Calculated properties

At the rev-vdW-DF2 level, a sheet of MoSn2S6 (space group R-3) (1 layer) (remark: doubtful: the cell's symmetry or starting geometry may have kept it from a lower structure) shows a cleavage energy Ecl of 0.35 J/m2.